DFT results

## Ti3V2Co3 (Immm)
GGA-PBEsol results
total magnetic moment per atom: 0.25 μ_B/atom

## AsAuCuK4P (Cm)
HSE06 results
shortest K nearest-neighbour distance: 3.363 Å
largest K–ligand distance in the first coordination shell: 4.115 Å

## Mg2ScAl (I4/mmm), on the lattice of Mg2ScZn
GGA-PBEsol results
near-Fermi-level density of states (DOS, window half-width ≈ 0.2 eV): 0.566 states/eV per atom

## CoFe7 (I4/mmm)
N12 results
formation enthalpy: 0.00 eV atom⁻¹

## I6InK2Sb (R3)
GGA-PBEsol results
hole eff. mass (directional harmonic avg.): 0.083 m₀

## HgK2Se4Si (I-42m)
HSE12 results
me*: 0.31 m₀

## Ag3Co3NiRu (P1), P1 site ordering, fraction of unlike pairs = 40%
LDA results
remark: doubtful: it includes the strain energy of another functional's geometry
formation enthalpy: 0.36 eV atom⁻¹

## IrMoRhTa (Pmmm)
PET-OMat-S (machine-learned potential) results
modulus of rigidity (Hill average): 115.3 GPa
Young's modulus (Voigt–Reuss–Hill average): 301.9 GPa
Poisson's ratio (Voigt–Reuss–Hill average): 0.308
isotropic aggregate VP: 5.198 km/s
aggregate shear-wave velocity VS: 2.736 km/s
Debye temperature from elastic wave velocities: 366.0 K

## Fe4NiPt5 (P4/mmm)
GGA-PBEsol results
volume per atom: 13.3 Å³/atom

## GeMnZr (I4/mmm), [001] axis strained uniaxially by +0.75%
GGA-PBEsol results
average strain perpendicular to the loading direction: -0.200 %

## C6H4ClN3 (P-1), at 1 GPa
r2SCAN+rVV10 results
computed band gap Eg: 2.95 eV

## Te4TiZr (P2/m), -2.4% (100) biaxial strain
HSE06+D3(BJ) results
remark: doubtful: the average over energy may be far from the value at the Fermi level itself, and can even change the other way
near-Fermi-level density of states (DOS, window half-width ≈ 0.2 eV): 0.214 states/eV per atom

## PtSi2Ta2 (Immm), at the lattice parameters of Zr2PtSi2
GGA-PBEsol results
near-Fermi-level density of states (DOS, window half-width ≈ 0.2 eV): 0.344 states/eV per atom
modulus of rigidity (Hill average): 68.08 GPa
Young's modulus (Voigt–Reuss–Hill average): 175.8 GPa
Poisson's ratio (Voigt–Reuss–Hill average): 0.291
isotropic aggregate VP: 4.341 km/s
aggregate shear-wave velocity VS: 2.358 km/s

## Al5AsSb4 (I-4)
GGA-PBEsol results
compression modulus: 57 GPa

## ScZrTaO6 (P42nm), at 10 GPa
HSE06 results
computed band gap Eg: 4.74 eV

## SSeSnZn (P2/m)
MS-B86bl results
volume per atom: 21.8 Å³/atom